## amorphous Si3N4 surface with 4.3 NH2 nm⁻² and 4.3 NH nm⁻², reaction N-H* + Hf(NMe2)4 → N-Hf(NMe2)3* + HNMe2 (Hf(NMe2)4 = tetrakis(dimethylamido)hafnium) at a full inhibitor layer of dichlorodimethylsilane (bound by SiMe2Cl2 + H* → SiC2H6Cl* + HCl; 2.6 per nm²), less one molecule per cell,, 1.16 nm² slab cell, gas phase at 10 Pa
transition-state theory on optB88-vdW//r2SCAN+rVV10 results
remark: not checked against measurements; its edge-sharing tetrahedra may be unusually reactive; one patch of a glass that a learned potential made; the slab has a lower form; with estimated vibrations
Arrhenius activation energy referenced to the adsorbed state at 250 °C: 0.99 eV
log10 k_fwd (k_fwd in s⁻¹, adsorbed reactant) at 250 °C: -0.4
log10 of the reverse rate constant in s⁻¹ at 250 °C: 3.5
log10 of the reactive uptake coefficient at 250 °C: -9.7

## breakup of surface-bound CCCC into adsorbed CCC and a C adatom on the Si-terminated (011) face of PtSi (unit cell edges b < a < c)
optB88-vdW//rev-vdW-DF2 results
remark: not checked against measurements; the surface itself rearranges
ΔE_rxn (species adsorbed separately): 2.25 eV

## hydroxylated monoclinic ZrO2(-111), with 2.3 terminal OH, 2.3 bridging OH and 2.3 H2O per nm²
PBEsol ΔSCF on r2SCAN+rVV10 geometries results
remark: its lab check passed, but had no case like this; its calibration, in a metal, may not carry over
zirconium 3d5/2 ionisation energy (interior line, approx. 5 Å below the surface, relative to vacuum, calibrated against a single measured line): 185.86 eV

## the reaction TiBr4* → TiBr3* + Br* on Si-terminated C54-TiSi2(111) precovered with 10.3 Cl per nm², 1.36 nm² cell
harmonic transition-state theory on rev-vdW-DF2 results
remark: this method missed its lab check on clean surfaces' barriers; the layer has a lower arrangement that the search missed; the saddle has no imaginary mode on a rigid slab; the surface itself rearranges; counts from the reactant's rearranged layer; the top may be too high, as its layer is in a higher form than the reactant's; may include a further rebuilding of the surface; may be too fast, as any rise to the separated fragments isn't counted
log10(reaction probability per collision from the gas) at 300 °C, site blocking by the layer ignored: -10.6

## SiOCH, modeled as methylated amorphous SiO2 with 2.8 Si-CH3 and 1.4 OH per nm², reaction Ru(tmm)(CO)3 → Ru(tmm)(CO)2* + CO (Ru(tmm)(CO)3 = tricarbonyl(trimethylenemethane)ruthenium) at a full inhibitor layer of HCOOH (bound by HCOOH + OH* → CHO2* + H2O; 1.4 per nm²), less one molecule per cell,, slab cell with a surface area of 1.45 nm²
r2SCAN+rVV10 results
remark: not checked against measurements; an unconfirmed saddle; one patch of a glass that a learned potential made; the slab may have a lower form
transition-state energy relative to the separated reactants: 1.26 eV
activation energy Ea referenced to the adsorbed state: 1.80 eV
inhibitor-induced shift in transition-state energy (inhibited minus uninhibited surface, each at its best site): 0.06 eV

## SiH* dissociation to H* and Si* on the Ni(111) surface
harmonic transition-state theory on rev-vdW-DF2 results
remark: this method missed its lab check on barriers; the saddle is mainly another motion than the bond's breaking
log10 of the rate constant of the forward reaction in s⁻¹ at 200 °C: 7.3
log10 of the rate constant of the forward reaction in s⁻¹ at 300 °C: 8.3
log10 of the rate constant of the forward reaction in s⁻¹ at 400 °C: 9.0
log10 of the reverse rate constant in s⁻¹ at 300 °C, per site at unit coverages: 6.7

## elementary step CH4* → CH3* + H* on CH3-precovered Ru(0001) (6.9 CH3/nm²), lateral cell area: 1.02 nm²
harmonic transition-state theory on RPBE//rev-vdW-DF2 results
log10 of the reverse rate constant in s⁻¹ at 300 °C, per site at unit coverages: 9.1
log10(reaction probability per collision from the gas) at 300 °C, site blocking by the layer ignored: -13.5

## Li2AuTl in F-43m, r2SCAN structure
LAK + Boltzmann transport with a constant mean free path results
remark: not checked against measurements; the lattice has imaginary phonons at 295 K in one or more functionals
transverse orbital magnetoresistance Δρ/ρ at Bλ = 100 T nm (averaged over three axes): 0.28 %
transverse orbital magnetoresistance Δρ/ρ at Bλ = 1000 T nm (averaged over three axes): 16 %
orbital LMR at B × MFP = 100 T nm (mean of three axes): 0.20 %
orbital LMR at B × MFP = 1000 T nm (mean of three axes): 9.9 %

## polar orthorhombic (Pca21) Hf0.5Zr0.5O2 with Ge on 3.12% of the cation sites and uncompensated vacancies on 1.56% of the O sites, stress-free, one quasi-random Zr16Hf15GeO63 cell, uniform polarization reversal with the polar and spacer layers swapping roles
DFT (PBEsol) results
remark: not checked against measurements; another path to the same state is lower
energy barrier to polarisation reversal, ΔEb: 99.6 meV per formula unit

## a-SiO_x with x = 1.75 (simulation cell: Si40O70), reaction Si-O + H2O → Si-OH + H-O of one molecule with one Si-O bond, at one 1.64 Å bond picked for a low transition state and for a low product, with the attacked Si bonded to 3 O and 1 Si, and the leaving O to 2 Si at an angle of 139° to the bond, with the molecule beside it, before it reacts
r2SCAN+rVV10 results
remark: the glass is a bond-switching model
atoms-in-molecules (AIM) charge on the Si undergoing attack: 2.70 e
Bader effective charge of the departing O atom: -1.63 e
partial charge (Bader) on the molecule's O: -1.24 e
transferred-H Bader charge: 0.62 e

## CoSi (cobalt monosilicide) in P213, #198, Ag replacing Si
DFT (PBEsol) results
remark: not checked against measurements; it's magnetic in only some functionals
E_f − E_f,min for Ag sites, Co-rich limit bounded by zero native defect formation energy: 0.00 eV
E_f − E_f,min for Ag sites, Si-rich limit bounded by zero native defect formation energy: 2.12 eV
formation energy relative to the most stable Ag site, at the midpoint of the chemical potential range: 0.08 eV

## amorphous HfO2 surface bearing 6.7 OH groups per nm², reaction O-[C3H9Si]* + Hf(NEtMe)4 → O-Hf(NEtMe)3* + [C3H9Si]NEtMe (Hf(NEtMe)4 = tetrakis(ethylmethylamido)hafnium) at a full inhibitor layer of (dimethylamino)trimethylsilane (bound by SiMe3(NMe2) + H* → SiC3H9* + C2H7N; 2.5 per nm²), slab cell with a surface area of 1.19 nm²
optB88-vdW//r2SCAN+rVV10 results
remark: not checked against measurements; one patch of a glass that a learned potential made
transition-state energy relative to the separated reactants: 1.90 eV
activation energy Ea referenced to the adsorbed state: 3.21 eV
reaction energy with the products still adsorbed, referenced to the separated reactants: -0.14 eV
reaction energy between isolated reactants and isolated products: -0.65 eV

## initially bare TiN(100), after adsorbing 22.4 F per nm², removal of one surface atom as TiF(g), 0.71 nm² cell
rev-vdW-DF2//r2SCAN+rVV10 results
remark: not checked against measurements; a rebuilt layer, which a real surface needn't reach; an upper bound; the slab may be too thin
E_rem, lowest value among the sites found, any ligands sourced from the surface: 8.50 eV

## RuAl (ruthenium monoaluminide) in Pm-3m, #221
RPBE on rescaled r2SCAN geometries results
remark: not checked against measurements
ballistic conductance per cross-sectional area of the bulk crystal for [011] transport at 300 K: 1.33 ×10¹⁵ S/m²

## Si2N2O (disilicon dinitride oxide) in Cmc21, #36, complex of a H interstitial defect and B replacing Si, charge -1, spin 1/2, about C1 symmetry, nucleus: O with 2 Si at 1.62 Å, 2.49 Å from the atom with the most spin
HSE06 hybrid DFT results
remark: this charge is never the stable one
¹⁷O Fermi contact term: -13.6 MHz
¹⁷O anisotropic HFCC A_aniso (A∥ = A_iso + 2A_aniso): -3.11 MHz
eQV_zz/h at the ¹⁷O nucleus: -5.42 MHz
η_EFG: 0.05
∫(ρ↑ − ρ↓) dV over the atom's Voronoi cell: 0.018 electrons
PAW-sphere s spin population of the atom: 0.002 electrons

## exchange equilibrium [HfCl2(OH)4]^2- + Cl^- + H^+ <=> [HfCl3(OH)3]^2- + H2O in aqueous medium
PBE0-D3(BJ)/SMD//B3LYP-D4 with no outer waters and a literature proton hydration energy results
remark: not checked against measurements, and ωB97M-V/SMD's mean absolute error on binding constants is 8.1 log units
log10 equilibrium constant (25 °C): 12.8